Calculated properties

Crystal; Space group; Theory; Result
CoICl; Pna21; r2SCAN+U+rVV10; "a-axis hole effective mass 2.1 m_0; c-axis hole effective mass 2.9 m_0; hole mass along the b-axis 4.4 m_0"
monoclinic brownmillerite Ca₂Co₂O₅; P2/c, monoclinic; r2SCAN+U; "hole mass along the b-axis 0.36 m_0; c-axis hole effective mass 0.47 m_0"
monoclinic C₁₂H₁₃BrO₂; C2, monoclinic; r2SCAN+rVV10; "hole mass 2° off the c-axis 44 m_0; hole mass along the b-axis 46 m_0"
monoclinic Sr₃TeO₆; P2₁/c, monoclinic; DFT-r2SCAN; "hole mass along the b-axis 4.1 m_0; hole effective mass at 20 degrees from the direction perpendicular to the ab plane 5.2 m_0; effective mass of holes at 20° to the a-axis 7.5 m_0"
trigonal Ir(SH)Se; P3m1, trigonal; r2SCAN+rVV10; "basal-plane hole effective mass 0.74 m_0; c-axis hole effective mass 1.8 m_0"
rhombohedral MgMoF₆; R-3, rhombohedral; r2SCAN+U; "basal-plane hole effective mass 24 m_0; c-axis hole effective mass 14 m_0"
orthorhombic CsPaIrO₆; Imma, orthorhombic; DFT-r2SCAN; "a-axis hole effective mass 1.4 m_0; hole mass along the b-axis 2.5 m_0; c-axis hole effective mass 3.0 m_0"
triclinic Ba₃Sb₂O₆; P-1, triclinic; DFT-r2SCAN; "hole mass 18° off the (010) normal 6.8 m_0; hole mass mh at 14 degrees from [1−11] 13 m_0; effective mass of holes at 22° to the a-axis 17 m_0"
triclinic Lu(ClO₄)₃·3H₂O; P-1, triclinic; r2SCAN+rVV10; hole mass 13° off the c-axis 43 m_0
rhombohedral CsNaTlSb; R3m, rhombohedral; r2SCAN+rVV10; "basal-plane hole effective mass 0.59 m_0; c-axis hole effective mass 1.2 m_0"
trigonal Cs₃TlCu₂Br₈; P-3m1, trigonal; r2SCAN+rVV10; "basal-plane hole effective mass 4.2 m_0; c-axis hole effective mass 27 m_0"
AlTiV2O6; R3; r2SCAN+U; "basal-plane hole effective mass 7.2 m_0; c-axis hole effective mass 41 m_0"
rhombohedral LaMo₃(BO₃)₄; R32, rhombohedral; r2SCAN+U; "basal-plane hole effective mass 9.4 m_0; c-axis hole effective mass 18 m_0"
monoclinic Cu₂HfTe₃; C2/m, monoclinic; DFT-r2SCAN; "hole mass along the b-axis 0.14 m_0; hole mass 25° off the c-axis 0.74 m_0; hole mass mh at 13 degrees from [101] 1.1 m_0"
orthorhombic Rb₂AuBr; Cmcm, orthorhombic; r2SCAN+rVV10; "a-axis hole effective mass 0.48 m_0; c-axis hole effective mass 0.88 m_0"
rhombohedral K₄NpPu₃S₈; R-3m, rhombohedral; r2SCAN+rVV10; "basal-plane hole effective mass 1.2 m_0; c-axis hole effective mass 49 m_0"
trigonal RbLiOsCl₆; P312, trigonal; r2SCAN+rVV10; "basal-plane hole effective mass 8.3 m_0; c-axis hole effective mass 5.1 m_0"
GaAlP2S8; P222; r2SCAN+rVV10; "a-axis hole effective mass 1.1 m_0; hole mass along the b-axis 3.3 m_0; c-axis hole effective mass 4.4 m_0"
Zr3O3N2; Cm; DFT-r2SCAN; "hole mass along the b-axis 0.65 m_0; hole mass mh at 17 degrees from [10−1] 2.1 m_0"
TlSr2FeO5; Cmc21; r2SCAN+U; "c-axis hole effective mass 1.3 m_0; a-axis hole effective mass 3.2 m_0; hole mass along the b-axis 29 m_0"
FrY(BH4)4; I41/a; DFT-r2SCAN; "basal-plane hole effective mass 9.5 m_0; c-axis hole effective mass 11 m_0"
orthorhombic ordered Hg₀.₅Zn₀.₅S; Pmc2₁, orthorhombic; DFT-r2SCAN; "a-axis hole effective mass 0.33 m_0; hole mass along the b-axis 1.4 m_0; c-axis hole effective mass 1.6 m_0"
trigonal CsKPdF₆; P3m1, trigonal; DFT-r2SCAN; "basal-plane hole effective mass 21 m_0; c-axis hole effective mass 9.6 m_0"
β-CuAlCl₄; -; r2SCAN+rVV10; "a-axis hole effective mass 20 m_0; hole mass along the b-axis 21 m_0; c-axis hole effective mass 25 m_0"
monoclinic C₄H₈Cl₂CoO₂; C2/c, monoclinic; r2SCAN+rVV10; hole mass 3° off the c-axis 19 m_0
monoclinic Li₃Tb₂HoSe₆; C2/m, monoclinic; DFT-r2SCAN; "effective mass of holes along c* 0.35 m_0; a-axis hole effective mass 1.9 m_0; hole mass along the b-axis 1.9 m_0"
monoclinic CsMn₄O₈; C2/m, monoclinic; r2SCAN+U; "effective mass of holes at 11° to the a-axis 1.8 m_0; hole mass along the b-axis 1.8 m_0; hole effective mass at 11 degrees from the direction perpendicular to the ab plane 17 m_0"
rhombohedral RbLuSe₂; R-3m, rhombohedral; r2SCAN+rVV10; "basal-plane hole effective mass 0.47 m_0; c-axis hole effective mass 3.6 m_0"
tetragonal Sr₂SiO₃Cl₂; I4/m, tetragonal; DFT-r2SCAN; "basal-plane hole effective mass 24 m_0; c-axis hole effective mass 2.4 m_0"
monoclinic C₇H₄ONBr; P2₁, monoclinic; r2SCAN+rVV10; "hole mass mh at 33 degrees from [101] 8.9 m_0; hole mass mh at 11 degrees from [10−1] 16 m_0"
Tl3RuCl7; Cm; r2SCAN+rVV10; "hole mass along the b-axis 5.1 m_0; a-axis hole effective mass 14 m_0"
monoclinic BiInCl₆; C2, monoclinic; r2SCAN+rVV10; "hole mass mh at 9 degrees from [101] 1.8 m_0; hole mass along the b-axis 5.0 m_0; hole mass mh at 13 degrees from [10−1] 6.9 m_0"